{"compound": "amorphous InGaZnO4 (cooled at 270 K/ps)", "system": "O atom (bonded to 2 Ga and 2 Zn; 3.08 Å from the defect) at an O vacancy holding two H (charge +2; as one H on metal and a hydroxyl; the missing O was bonded to 3 Zn; nearest metals Zn at 1.8 Å, Zn at 2.2 Å, Zn at 2.5 Å, Zn at 3.2 Å and In at 3.7 Å)", "method": "r²SCAN", "remark": "not checked against measurements; a learned potential made the glass; without the cell's charged background, about 0.2 eV higher per unit of positive charge; with the core hole its sign may differ", "initial-state O 1s binding-energy shift (relative to its element's mean in the defect-free film) [eV]": 0.49, "initial-state O 1s binding-energy shift (relative to the same atom without the defect) [eV]": 0.15}